{"compound": "HgB2Se2", "space_group": "#166", "method": "HSE", "HSE06 conduction-band complexity factor": 10.7, "minimum eigenvalue of the electron effective mass tensor at the HSE06 level [mₑ]": 0.06, "HSE06 electron effective mass along the heaviest direction [mₑ]": 0.55, "smallest HSE06 direct gap between the first and second conduction bands near the band edge [eV]": 1.39, "assured electron complexity factor (HSE06)": 10.7, "assured electron density-of-states effective mass (HSE06) [mₑ]": 0.40}
{"compound": "CdHfF6", "space_group": "#225", "method": "HSE", "HSE06 conduction-band complexity factor": 1, "minimum eigenvalue of the electron effective mass tensor at the HSE06 level [mₑ]": 0.64, "HSE06 electron effective mass along the heaviest direction [mₑ]": 0.64, "smallest HSE06 direct gap between the first and second conduction bands near the band edge [eV]": 1.78, "assured electron complexity factor (HSE06)": 1, "assured electron density-of-states effective mass (HSE06) [mₑ]": 0.62}
{"compound": "stannite Cu2CdSnS4", "space_group": "I-42m", "method": "HSE", "HSE06 conduction-band complexity factor": 0.9, "minimum eigenvalue of the electron effective mass tensor at the HSE06 level [mₑ]": 0.15, "HSE06 electron effective mass along the heaviest direction [mₑ]": 0.18, "smallest HSE06 direct gap between the first and second conduction bands near the band edge [eV]": 1.85, "assured electron complexity factor (HSE06)": 0.9, "assured electron density-of-states effective mass (HSE06) [mₑ]": 0.16}
{"compound": "MgGaAsS", "space_group": "#160", "method": "HSE", "HSE06 conduction-band complexity factor": 1.1, "minimum eigenvalue of the electron effective mass tensor at the HSE06 level [mₑ]": 0.09, "HSE06 electron effective mass along the heaviest direction [mₑ]": 0.25, "smallest HSE06 direct gap between the first and second conduction bands near the band edge [eV]": 1.2, "assured electron complexity factor (HSE06)": 1.1, "assured electron density-of-states effective mass (HSE06) [mₑ]": 0.12}
{"compound": "CuSiPS", "space_group": "#160", "method": "HSE", "HSE06 conduction-band complexity factor": 8.3, "minimum eigenvalue of the electron effective mass tensor at the HSE06 level [mₑ]": 0.24, "HSE06 electron effective mass along the heaviest direction [mₑ]": 2.07, "smallest HSE06 direct gap between the first and second conduction bands near the band edge [eV]": 0.78, "assured electron complexity factor (HSE06)": 8.3, "assured electron density-of-states effective mass (HSE06) [mₑ]": 1.41}
{"compound": "Ba2SiP4", "space_group": "#122", "method": "HSE", "HSE06 conduction-band complexity factor": 2.6, "minimum eigenvalue of the electron effective mass tensor at the HSE06 level [mₑ]": 0.39, "HSE06 electron effective mass along the heaviest direction [mₑ]": 1.57, "smallest HSE06 direct gap between the first and second conduction bands near the band edge [eV]": 0.40, "assured electron complexity factor (HSE06)": 2.6, "assured electron density-of-states effective mass (HSE06) [mₑ]": 1.47}
{"compound": "CuAlSi2P4", "space_group": "#82", "method": "HSE", "HSE06 conduction-band complexity factor": 1.7, "minimum eigenvalue of the electron effective mass tensor at the HSE06 level [mₑ]": 0.30, "HSE06 electron effective mass along the heaviest direction [mₑ]": 0.75, "smallest HSE06 direct gap between the first and second conduction bands near the band edge [eV]": 0.12, "assured electron complexity factor (HSE06)": 1.3, "assured electron density-of-states effective mass (HSE06) [mₑ]": 0.46}
{"compound": "InSiPS", "space_group": "#36", "method": "HSE", "HSE06 conduction-band complexity factor": 1.6, "minimum eigenvalue of the electron effective mass tensor at the HSE06 level [mₑ]": 0.32, "HSE06 electron effective mass along the heaviest direction [mₑ]": 0.79, "smallest HSE06 direct gap between the first and second conduction bands near the band edge [eV]": 0.45, "assured electron complexity factor (HSE06)": 1.6, "assured electron density-of-states effective mass (HSE06) [mₑ]": 0.57}
{"compound": "LiBeP", "space_group": "#62", "method": "HSE", "HSE06 conduction-band complexity factor": 9, "minimum eigenvalue of the electron effective mass tensor at the HSE06 level [mₑ]": 0.37, "HSE06 electron effective mass along the heaviest direction [mₑ]": 0.93, "smallest HSE06 direct gap between the first and second conduction bands near the band edge [eV]": 0.00, "assured electron complexity factor (HSE06)": 8.1, "assured electron density-of-states effective mass (HSE06) [mₑ]": 2.05}
{"compound": "Pb7Bi4Se13", "space_group": "C2/m", "method": "HSE", "HSE06 conduction-band complexity factor": 1.8, "minimum eigenvalue of the electron effective mass tensor at the HSE06 level [mₑ]": 0.09, "HSE06 electron effective mass along the heaviest direction [mₑ]": 5.21, "smallest HSE06 direct gap between the first and second conduction bands near the band edge [eV]": 0.16, "assured electron complexity factor (HSE06)": 1.8, "assured electron density-of-states effective mass (HSE06) [mₑ]": 0.24}
{"compound": "GaSiTe", "space_group": "#166", "method": "HSE", "HSE06 conduction-band complexity factor": 6.5, "minimum eigenvalue of the electron effective mass tensor at the HSE06 level [mₑ]": 0.24, "HSE06 electron effective mass along the heaviest direction [mₑ]": 0.26, "smallest HSE06 direct gap between the first and second conduction bands near the band edge [eV]": 0.19, "assured electron complexity factor (HSE06)": 6.5, "assured electron density-of-states effective mass (HSE06) [mₑ]": 0.88}
{"compound": "CdIn3AsSe4", "space_group": "C2221", "method": "HSE", "HSE06 conduction-band complexity factor": 0.9, "minimum eigenvalue of the electron effective mass tensor at the HSE06 level [mₑ]": 0.12, "HSE06 electron effective mass along the heaviest direction [mₑ]": 0.13, "smallest HSE06 direct gap between the first and second conduction bands near the band edge [eV]": 1.55, "assured electron complexity factor (HSE06)": 0.9, "assured electron density-of-states effective mass (HSE06) [mₑ]": 0.12}
{"compound": "Cd3I5Cl", "space_group": "#157", "method": "HSE", "HSE06 conduction-band complexity factor": 5.2, "minimum eigenvalue of the electron effective mass tensor at the HSE06 level [mₑ]": 0.53, "HSE06 electron effective mass along the heaviest direction [mₑ]": 0.88, "smallest HSE06 direct gap between the first and second conduction bands near the band edge [eV]": 0.20, "assured electron complexity factor (HSE06)": 1, "assured electron density-of-states effective mass (HSE06) [mₑ]": 0.34}
{"compound": "AuSbSe", "space_group": "#29", "method": "HSE", "HSE06 conduction-band complexity factor": 2.3, "minimum eigenvalue of the electron effective mass tensor at the HSE06 level [mₑ]": 0.17, "HSE06 electron effective mass along the heaviest direction [mₑ]": 0.53, "smallest HSE06 direct gap between the first and second conduction bands near the band edge [eV]": 0.36, "assured electron complexity factor (HSE06)": 2.3, "assured electron density-of-states effective mass (HSE06) [mₑ]": 0.47}
{"compound": "YCuZn2Te4", "space_group": "R3m", "method": "HSE", "HSE06 conduction-band complexity factor": 4.7, "minimum eigenvalue of the electron effective mass tensor at the HSE06 level [mₑ]": 0.38, "HSE06 electron effective mass along the heaviest direction [mₑ]": 1.18, "smallest HSE06 direct gap between the first and second conduction bands near the band edge [eV]": 1.61, "assured electron complexity factor (HSE06)": 4.7, "assured electron density-of-states effective mass (HSE06) [mₑ]": 1.37}
{"compound": "Pb12Bi2Se15", "space_group": "#166", "method": "HSE", "HSE06 conduction-band complexity factor": 1.8, "minimum eigenvalue of the electron effective mass tensor at the HSE06 level [mₑ]": 0.36, "HSE06 electron effective mass along the heaviest direction [mₑ]": 2.91, "smallest HSE06 direct gap between the first and second conduction bands near the band edge [eV]": 0.05, "assured electron complexity factor (HSE06)": 1.8, "assured electron density-of-states effective mass (HSE06) [mₑ]": 0.73}